Simulation summary

ScTi intermetallic (Pmmn) by r2SCAN => unscreened plasma frequency 1.54 eV, v_F,rms 1.42 ×10⁵ m/s, λ × ρ_0 31.9 ×10⁻¹⁶ Ω m², ω_p,min 0.85 eV, maximum plasma energy ħω_p 2.02 eV, ρ_0λ along the best axis 18.9 ×10⁻¹⁶ Ω m²
V4Mo3Pt (P4/mmm) by r2SCAN => unscreened plasma frequency 3.49 eV, v_F,rms 3.18 ×10⁵ m/s, λ × ρ_0 14.0 ×10⁻¹⁶ Ω m², ω_p,min 3.41 eV, maximum plasma energy ħω_p 3.65 eV, ρ_0λ along the best axis 12.1 ×10⁻¹⁶ Ω m²
La2ZnIn8 intermetallic (P4/mmm) by r2SCAN => unscreened plasma frequency 5.02 eV, v_F,rms 7.73 ×10⁵ m/s, λ × ρ_0 16.1 ×10⁻¹⁶ Ω m², ω_p,min 4.46 eV, maximum plasma energy ħω_p 5.28 eV, ρ_0λ along the best axis 15.3 ×10⁻¹⁶ Ω m²
La2Pd2Te (P4/mbm) by r2SCAN+rVV10 => unscreened plasma frequency 3.00 eV, v_F,rms 5.24 ×10⁵ m/s, λ × ρ_0 29.7 ×10⁻¹⁶ Ω m², ω_p,min 2.73 eV, maximum plasma energy ħω_p 3.12 eV, ρ_0λ along the best axis 27.4 ×10⁻¹⁶ Ω m²
MgHfRhIr intermetallic (F-43m) by r2SCAN => unscreened plasma frequency 2.43 eV, v_F,rms 5.23 ×10⁵ m/s, λ × ρ_0 47.2 ×10⁻¹⁶ Ω m²
V5Ru6Ir (Immm) by r2SCAN => unscreened plasma frequency 3.24 eV, v_F,rms 2.76 ×10⁵ m/s, λ × ρ_0 15.2 ×10⁻¹⁶ Ω m², ω_p,min 2.57 eV, maximum plasma energy ħω_p 3.83 eV, ρ_0λ along the best axis 11.0 ×10⁻¹⁶ Ω m²
yttrium nickel telluride (Y6Ni2Te) (Immm) by r2SCAN => unscreened plasma frequency 1.54 eV, v_F,rms 1.77 ×10⁵ m/s, λ × ρ_0 39.5 ×10⁻¹⁶ Ω m², ω_p,min 1.27 eV, maximum plasma energy ħω_p 1.68 eV, ρ_0λ along the best axis 33.8 ×10⁻¹⁶ Ω m²
Y3PtGa5 intermetallic (P-62m) by r2SCAN => unscreened plasma frequency 2.57 eV, v_F,rms 4.63 ×10⁵ m/s, λ × ρ_0 35.4 ×10⁻¹⁶ Ω m², ω_p,min 2.33 eV, maximum plasma energy ħω_p 3.00 eV, ρ_0λ along the best axis 25.0 ×10⁻¹⁶ Ω m²
manganese chromium telluride (Mn3CrTe4) (P-3m1) by r2SCAN => unscreened plasma frequency 1.28 eV, v_F,rms 1.63 ×10⁵ m/s, λ × ρ_0 55.1 ×10⁻¹⁶ Ω m², ω_p,min 1.15 eV, maximum plasma energy ħω_p 1.34 eV, ρ_0λ along the best axis 49.3 ×10⁻¹⁶ Ω m²
Ge2AsTe4 (C2/m) by r2SCAN+rVV10 => unscreened plasma frequency 3.33 eV, v_F,rms 6.16 ×10⁵ m/s, λ × ρ_0 28.3 ×10⁻¹⁶ Ω m², ω_p,min 2.93 eV, maximum plasma energy ħω_p 3.69 eV, ρ_0λ along the best axis 23.7 ×10⁻¹⁶ Ω m²
Pt2ZnIn2 intermetallic (P-3m1) by r2SCAN => unscreened plasma frequency 6.34 eV, v_F,rms 10.1 ×10⁵ m/s, λ × ρ_0 12.5 ×10⁻¹⁶ Ω m², ω_p,min 5.60 eV, maximum plasma energy ħω_p 6.67 eV, ρ_0λ along the best axis 11.4 ×10⁻¹⁶ Ω m²
Hf3Co8Zn intermetallic (R3m) by r2SCAN => unscreened plasma frequency 2.84 eV, v_F,rms 2.02 ×10⁵ m/s, λ × ρ_0 16.2 ×10⁻¹⁶ Ω m², ω_p,min 2.79 eV, maximum plasma energy ħω_p 2.86 eV, ρ_0λ along the best axis 15.5 ×10⁻¹⁶ Ω m²
lanthanum rhodium telluride (La2RhTe) (P2_1/m) by r2SCAN+rVV10 => unscreened plasma frequency 3.02 eV, v_F,rms 4.68 ×10⁵ m/s, λ × ρ_0 25.8 ×10⁻¹⁶ Ω m², ω_p,min 2.56 eV, maximum plasma energy ħω_p 3.74 eV, ρ_0λ along the best axis 16.7 ×10⁻¹⁶ Ω m²
nickel gold antimonide (NiAu2Sb6) (P-31m) by r2SCAN+rVV10 => unscreened plasma frequency 4.65 eV, v_F,rms 7.31 ×10⁵ m/s, λ × ρ_0 17.6 ×10⁻¹⁶ Ω m², ω_p,min 4.34 eV, maximum plasma energy ħω_p 4.79 eV, ρ_0λ along the best axis 16.5 ×10⁻¹⁶ Ω m²
BaMg2Ir (Cmcm) by r2SCAN => unscreened plasma frequency 3.68 eV, v_F,rms 4.93 ×10⁵ m/s, λ × ρ_0 19.3 ×10⁻¹⁶ Ω m², ω_p,min 3.21 eV, maximum plasma energy ħω_p 4.18 eV, ρ_0λ along the best axis 16.8 ×10⁻¹⁶ Ω m²
Ba2Pd5Sn3 intermetallic (Ibam) by r2SCAN => unscreened plasma frequency 2.72 eV, v_F,rms 3.49 ×10⁵ m/s, λ × ρ_0 26.9 ×10⁻¹⁶ Ω m², ω_p,min 2.55 eV, maximum plasma energy ħω_p 2.93 eV, ρ_0λ along the best axis 23.6 ×10⁻¹⁶ Ω m²
Y5PtCu2 intermetallic (I4/mcm) by r2SCAN => unscreened plasma frequency 2.15 eV, v_F,rms 2.11 ×10⁵ m/s, λ × ρ_0 24.5 ×10⁻¹⁶ Ω m², ω_p,min 1.89 eV, maximum plasma energy ħω_p 2.27 eV, ρ_0λ along the best axis 22.2 ×10⁻¹⁶ Ω m²
ScV2Ru5B2 (Cmmm) by r2SCAN => unscreened plasma frequency 2.68 eV, v_F,rms 2.61 ×10⁵ m/s, λ × ρ_0 19.3 ×10⁻¹⁶ Ω m², ω_p,min 1.89 eV, maximum plasma energy ħω_p 3.75 eV, ρ_0λ along the best axis 10.0 ×10⁻¹⁶ Ω m²
Pd3Cu2Zn intermetallic (P-3m1) by r2SCAN => unscreened plasma frequency 5.48 eV, v_F,rms 8.78 ×10⁵ m/s, λ × ρ_0 14.7 ×10⁻¹⁶ Ω m², ω_p,min 5.42 eV, maximum plasma energy ħω_p 5.62 eV, ρ_0λ along the best axis 14.4 ×10⁻¹⁶ Ω m²
ScCo2Al intermetallic (P4/mmm) by r2SCAN => unscreened plasma frequency 3.52 eV, v_F,rms 3.73 ×10⁵ m/s, λ × ρ_0 16.9 ×10⁻¹⁶ Ω m², ω_p,min 3.27 eV, maximum plasma energy ħω_p 3.63 eV, ρ_0λ along the best axis 15.3 ×10⁻¹⁶ Ω m²
calcium iridium palladium germanide (Ca2Ir3PdGe4) (P-4m2) by r2SCAN => unscreened plasma frequency 3.89 eV, v_F,rms 4.21 ×10⁵ m/s, λ × ρ_0 14.8 ×10⁻¹⁶ Ω m², ω_p,min 2.51 eV, maximum plasma energy ħω_p 4.41 eV, ρ_0λ along the best axis 11.9 ×10⁻¹⁶ Ω m²
Sr3O2F (Cmcm) by r2SCAN => unscreened plasma frequency 1.81 eV, v_F,rms 4.70 ×10⁵ m/s, λ × ρ_0 73.1 ×10⁻¹⁶ Ω m², ω_p,min 1.00 eV, maximum plasma energy ħω_p 2.78 eV, ρ_0λ along the best axis 33.9 ×10⁻¹⁶ Ω m²
Ag9In2Ga (P4/mmm) by r2SCAN => unscreened plasma frequency 7.92 eV, v_F,rms 12.1 ×10⁵ m/s, λ × ρ_0 9.84 ×10⁻¹⁶ Ω m², ω_p,min 7.75 eV, maximum plasma energy ħω_p 8.00 eV, ρ_0λ along the best axis 9.62 ×10⁻¹⁶ Ω m²
hafnium arsenide (Hf2As) (Pnma) by r2SCAN => unscreened plasma frequency 3.19 eV, v_F,rms 3.88 ×10⁵ m/s, λ × ρ_0 19.2 ×10⁻¹⁶ Ω m², ω_p,min 2.21 eV, maximum plasma energy ħω_p 4.21 eV, ρ_0λ along the best axis 11.0 ×10⁻¹⁶ Ω m²
lanthanum nickel carbide (La8Ni2C) (C2/m) by r2SCAN => unscreened plasma frequency 1.92 eV, v_F,rms 2.05 ×10⁵ m/s, λ × ρ_0 29.9 ×10⁻¹⁶ Ω m², ω_p,min 1.69 eV, maximum plasma energy ħω_p 2.17 eV, ρ_0λ along the best axis 23.9 ×10⁻¹⁶ Ω m²
barium palladium arsenide (BaPd3As2) (C2/m) by r2SCAN => unscreened plasma frequency 2.91 eV, v_F,rms 3.71 ×10⁵ m/s, λ × ρ_0 22.7 ×10⁻¹⁶ Ω m², ω_p,min 2.26 eV, maximum plasma energy ħω_p 3.68 eV, ρ_0λ along the best axis 15.2 ×10⁻¹⁶ Ω m²
MoMn4Ga intermetallic (F-43m) by r2SCAN => unscreened plasma frequency 2.67 eV, v_F,rms 1.94 ×10⁵ m/s, λ × ρ_0 14.4 ×10⁻¹⁶ Ω m²
radium silver americium sulfide (RaAgAmS3) (C2/m) by r2SCAN+rVV10 => unscreened plasma frequency 1.08 eV, v_F,rms 1.80 ×10⁵ m/s, λ × ρ_0 81.1 ×10⁻¹⁶ Ω m², ω_p,min 0.39 eV, maximum plasma energy ħω_p 1.62 eV, ρ_0λ along the best axis 37.7 ×10⁻¹⁶ Ω m²
YPd2Al2 intermetallic (I4/mmm) by r2SCAN => unscreened plasma frequency 6.31 eV, v_F,rms 7.27 ×10⁵ m/s, λ × ρ_0 9.31 ×10⁻¹⁶ Ω m², ω_p,min 4.78 eV, maximum plasma energy ħω_p 6.95 eV, ρ_0λ along the best axis 7.53 ×10⁻¹⁶ Ω m²
YHfCo2Zn intermetallic (Imm2) by r2SCAN => unscreened plasma frequency 3.16 eV, v_F,rms 3.44 ×10⁵ m/s, λ × ρ_0 18.4 ×10⁻¹⁶ Ω m², ω_p,min 2.39 eV, maximum plasma energy ħω_p 4.16 eV, ρ_0λ along the best axis 11.8 ×10⁻¹⁶ Ω m²
LaIrZn intermetallic (Pnma) by r2SCAN => unscreened plasma frequency 2.70 eV, v_F,rms 3.39 ×10⁵ m/s, λ × ρ_0 25.1 ×10⁻¹⁶ Ω m², ω_p,min 2.15 eV, maximum plasma energy ħω_p 3.24 eV, ρ_0λ along the best axis 17.3 ×10⁻¹⁶ Ω m²
La2SbTe (Pmmn) by r2SCAN+rVV10 => unscreened plasma frequency 3.76 eV, v_F,rms 6.45 ×10⁵ m/s, λ × ρ_0 23.0 ×10⁻¹⁶ Ω m², ω_p,min 3.56 eV, maximum plasma energy ħω_p 3.99 eV, ρ_0λ along the best axis 20.9 ×10⁻¹⁶ Ω m²